[EV93] rhombohedral NiPbF6 (space group R-3, rhombohedral): total magnetic moment per atom = 0.25 μB per atom